Calculated properties

formula	symmetry	case	functional	result	measured
NiSi	#59	-	PET-OMat-S (machine-learned potential)	lowest zone-centre optic mode frequency (negative when imaginary) 184.6 cm-1	-
HfZr2In	#225	-	PBE	lowest zone-centre optic mode frequency (negative when imaginary) 101.8 cm-1	-
α-SrSi2	-	-	r²SCAN	lowest zone-centre optic mode frequency (negative when imaginary) 66.56 cm-1	-
Cd2AsI	#160	-	LDA	lowest zone-centre optic mode frequency (negative when imaginary) 28.42 cm-1	-
CdF2	-	sheet, +0.8% uniaxial strain along a shortest lattice vector	r²SCAN	lowest zone-centre optic mode frequency (negative when imaginary) 256.0 cm-1	-
magnesite (MgCO3)	-	-	MACE-MPA-0 (machine-learned potential)	lowest zone-centre optic mode frequency (negative when imaginary) 190.3 cm-1	-
AuIn3	#223	-	PBEsol	lowest zone-centre optic mode frequency (negative when imaginary) -33.60 cm-1	-
alpha-LiAlO2	R-3m	+0.5% biaxial strain in the (11-20) plane	LDA	lowest zone-centre optic mode frequency (negative when imaginary) 254.2 cm-1; ε∞ (isotropic average) 3.084; static refractive index n(0) averaged over directions 1.756	unstrained LiAlO2 (orthorhombic, Pna21): refractive index 1.615 (at 589 nm, greatest principal value)
LiCuClBr	#156	-	PBEsol	lowest zone-centre optic mode frequency (negative when imaginary) 35.22 cm-1	-
NiFI	-	sheet	WC	lowest zone-centre optic mode frequency (negative when imaginary) 125.1 cm-1	-
ZB InAs	-	-4.5% biaxial strain in the (001) plane	GFN1-xTB (tight binding)	lowest zone-centre optic mode frequency (negative when imaginary) 234.9 cm-1	-
CoPtTe2	#164	-	PET-OMat-S (machine-learned potential)	lowest zone-centre optic mode frequency (negative when imaginary) 48.07 cm-1	-